DFT results

NaCu₂VS₄ (P4̄2m, no. 111)
functional: DFT (PBEsol)
volume: 24 Å³ per atom